With r²SCAN, we obtain for an O atom (bonded to 4 Zn; 3.26 Å from the defect) at interstitial H (charge -1; as H on metal; nearest metals Zn at 1.6 Å, Zn at 1.7 Å, Zn at 2.5 Å, Zn at 3.0 Å and Ga at 3.0 Å) in a-Ga-Zn-O (cation ratio Ga:Zn = 1:5) (remark: such values missed their lab check; a learned potential made the glass; usually not the lowest form at this charge; includes a lasting rearrangement of the glass; the sign means little, as η is near 1) a quadrupole coupling C_Q of ¹⁷O of -1.99 MHz and a field-gradient asymmetry η of 0.96.

Calculations on an O atom (bonded to 1 In and 2 Ga; to 2 In and 2 Ga without the defect; 2.29 Å from the defect) at an O vacancy (charge 0; the missing O was bonded to 1 In and 2 Ga; nearest metals Ga at 1.5 Å, In at 1.9 Å, Ga at 2.2 Å, Ga at 3.4 Å and Ga at 3.5 Å) in amorphous oxide with a metal composition of In:Ga:Zn = 3:2:1 with LAK on r2SCAN geometries (remark: such values missed their lab check; a learned potential made the glass) yield a quadrupole coupling C_Q of ¹⁷O of 5.33 MHz.